First-principles data

According to DFT (LDA), 4H-germanium (initial space group P63/mmc) has an energy relative to the lonsdaleite structure of -7.62 meV/atom.